Calculated properties

## tetragonal Ca3BN3(110) deposited on trigonal SiO2(10-10)
r²SCAN+rVV10 results
shortest nearest-neighbor distance across the interface: 1.69 Å

## tetragonal Mo3B2(100) deposited on orthorhombic YScO3(001)
r²SCAN+rVV10 results
shortest nearest-neighbor distance across the interface: 1.43 Å
interface dipole potential: 1.58 eV

## cubic TbMg(100) deposited on cubic ZnSe(100)
r²SCAN+rVV10 results
shortest nearest-neighbor distance across the interface: 2.62 Å
interface dipole potential: -2.74 eV

## cubic Nb(110) deposited on orthorhombic Ag2BaSnSe4(010)
r²SCAN+rVV10 results
shortest nearest-neighbor distance across the interface: 2.56 Å
interface dipole potential: -0.223 eV